{"compound": "BaZn2Sb2", "space_group": "I4/mmm", "system": "S substituting for Sb, 1 in 10", "method": "WC", "remark": "doubtful: it includes the strain energy of another functional's geometry", "ΔE_sub [eV]": -1.09}
{"compound": "wolframite-type MoZnO4", "system": "Ti incorporated on the Zn sublattice (Ti_Zn), on 1 of 4 sublattice sites", "method": "GGA-PBEsol", "ΔE_sub [eV]": -3.15}
{"compound": "TaSn3S4Se4", "space_group": "P2/m", "system": "As substituting for S (next to 2 Sn and 1 Ta), 1 in 8", "method": "optB88-vdW", "ΔE_sub [eV]": 1.58}
{"compound": "Y3Rh3In2", "space_group": "P63/mcm", "system": "Ag substituting for In, 1 in 8", "method": "GGA-PBEsol", "ΔE_sub [eV]": 0.75}
{"compound": "Nb4BSi", "space_group": "P4/mcc", "system": "W substituting for Nb, 1 in 16", "method": "optB88-vdW", "remark": "doubtful: it includes the strain energy of another functional's geometry", "ΔE_sub [eV]": 0.40}
{"compound": "AlCuPt2", "space_group": "P4/mmm", "system": "Ag incorporated on the Al sublattice (Ag_Al), on 1 of 8 sublattice sites", "method": "r2SCAN+rVV10", "ΔE_sub [eV]": 2.58}
{"compound": "SrPtPd2As", "space_group": "C2/m", "system": "Ca substituting for Sr, 1 in 6", "method": "OFR2", "remark": "doubtful: it includes the strain energy of another functional's geometry", "ΔE_sub [eV]": 0.04}
{"compound": "Al8Ga2V", "space_group": "P-1", "system": "Zn incorporated on the Ga sublattice (Zn_Ga), on 1 of 6 sublattice sites", "method": "PET-OMat-S (machine-learned potential)", "ΔE_sub [eV]": -0.03}
{"compound": "SnZnAg2S3Te", "space_group": "P1", "system": "I incorporated on the Te sublattice (I_Te), on 1 of 5 sublattice sites", "method": "GGA-PBEsol", "ΔE_sub [eV]": -0.23}
{"compound": "Cu2SrGeSe4", "space_group": "Ama2", "system": "Bi incorporated on the Ge sublattice (Bi_Ge), on 1 of 4 sublattice sites", "method": "r2SCAN+D3(BJ)+SOC", "ΔE_sub [eV]": 1.33}
{"compound": "Sn3Br2I4", "space_group": "P-3m1", "system": "In incorporated on the Sn sublattice (In_Sn) (next to 3 Br and 3 I), on 1 of 12 sublattice sites", "method": "rVV10", "ΔE_sub [eV]": 0.51}
{"compound": "Cu3MnSr2As4", "space_group": "P-4m2", "system": "P incorporated on the As sublattice (P_As) (site 2 of 3), on 1 of 16 sublattice sites", "method": "MACE-MPA-0 (machine-learned potential)", "remark": "not the ground state", "ΔE_sub [eV]": 0.01}
{"compound": "Cu4HfMg", "space_group": "F-43m", "system": "Pd incorporated on the Cu sublattice (Pd_Cu), on 1 of 16 sublattice sites", "method": "LDA", "remark": "doubtful: it includes the strain energy of another functional's geometry", "ΔE_sub [eV]": -0.75}
{"compound": "Sr4SnO6", "space_group": "R-3c", "system": "Ge substituting for Sn, 1 in 4", "method": "GGA-PBEsol", "ΔE_sub [eV]": -0.21}
{"compound": "Cu5Y4La", "space_group": "P4/mmm", "system": "Zr incorporated on the Y sublattice (Zr_Y) (site 2 of 2), on 1 of 16 sublattice sites", "method": "PET-OMat-S (machine-learned potential)", "ΔE_sub [eV]": 0.52}
{"compound": "TaSe2", "system": "Sb substituting for Ta in a sheet, 1 in 12", "method": "MACE-MPA-0 (machine-learned potential)", "ΔE_sub [eV]": 2.72}
{"compound": "GaInN2", "space_group": "Cm", "system": "Zn incorporated on the In sublattice (Zn_In) (site 2 of 4), on 1 of 8 sublattice sites", "method": "vdW-DF3-opt2", "remark": "doubtful: it includes the strain energy of another functional's geometry", "ΔE_sub [eV]": 1.06}
{"compound": "Al4GaAs3Sb2", "space_group": "I-4m2", "system": "Sn incorporated on the Al sublattice (Sn_Al) (site 1 of 2), on 1 of 20 sublattice sites", "method": "MS0", "remark": "doubtful: it includes the strain energy of another functional's geometry", "ΔE_sub [eV]": 1.62}
{"compound": "NiWO4", "space_group": "P2/c", "system": "Pb substituting for Ni, 1 in 4", "method": "HSE06", "remark": "not the ground state", "ΔE_sub [eV]": 2.23}
{"compound": "IrCuGeS4", "space_group": "Imma", "system": "Si incorporated on the Ge sublattice (Si_Ge), on 1 of 4 sublattice sites", "method": "GGA-PBEsol", "ΔE_sub [eV]": -0.88}
{"compound": "Hg2CuBSe4", "space_group": "I-4", "system": "Zn incorporated on the Cu sublattice (Zn_Cu), on 1 of 5 sublattice sites", "method": "GGA-PBEsol", "ΔE_sub [eV]": -0.24}
{"compound": "V2WNb3C6", "space_group": "Pm", "system": "Mo incorporated on the Nb sublattice (Mo_Nb) (site 3 of 3), on 1 of 6 sublattice sites", "method": "r²SCAN", "ΔE_sub [eV]": 1.47}
{"compound": "ZnIn2SiO6", "space_group": "R-3", "system": "Fe substituting for Si, 1 in 4", "method": "HSE06", "remark": "doubtful: it includes the strain energy of another functional's geometry", "ΔE_sub [eV]": 5.22}
{"compound": "Cu2Ni3La", "space_group": "P6/mmm", "system": "Co incorporated on the Cu sublattice (Co_Cu), on 1 of 12 sublattice sites", "method": "AM05", "remark": "doubtful: it includes the strain energy of another functional's geometry", "ΔE_sub [eV]": 0.47}
{"compound": "CrB-type ZrSi", "system": "Mn incorporated on the Zr sublattice (Mn_Zr), on 1 of 12 sublattice sites", "method": "HSE06", "ΔE_sub [eV]": 2.51}
{"compound": "Ge11Si", "space_group": "C2", "system": "Ga incorporated on the Ge sublattice (Ga_Ge) (site 1 of 6), on 1 of 44 sublattice sites", "method": "GGA-PBEsol", "remark": "doubtful", "ΔE_sub [eV]": -0.09}
{"compound": "Ga2In3P4As", "space_group": "I-4m2", "system": "Zn incorporated on the In sublattice (Zn_In) (next to 2 As and 2 P), on 1 of 9 sublattice sites", "method": "BEEF-vdW", "remark": "doubtful: it includes the strain energy of another functional's geometry", "ΔE_sub [eV]": 0.35}
{"compound": "Mg3La3PdAu2", "space_group": "P31m", "system": "Y substituting for La, 1 in 9", "method": "r2SCAN+SOC", "ΔE_sub [eV]": -0.10}
{"compound": "α-GaAgO2", "space_group": "R-3m", "system": "Te incorporated on the Ga sublattice (Te_Ga), on 1 of 13 sublattice sites", "method": "HSE06", "ΔE_sub [eV]": 5.70}
{"compound": "RuLaBa2O6", "space_group": "P-1", "system": "P incorporated on the Ru sublattice (P_Ru), on 1 of 4 sublattice sites", "method": "MACE-MPA-0+D3(BJ) (machine-learned potential)", "remark": "not the ground state", "ΔE_sub [eV]": -3.28}
{"compound": "Cu2Ag", "space_group": "Fd-3m", "system": "Au incorporated on the Ag sublattice (Au_Ag), on 1 of 8 sublattice sites", "method": "r2SCAN+SOC", "ΔE_sub [eV]": -0.24}
{"compound": "NiIr2La2", "space_group": "C2/m", "system": "Co incorporated on the Ir sublattice (Co_Ir), on 1 of 12 sublattice sites", "method": "GGA-PBEsol", "ΔE_sub [eV]": 1.04}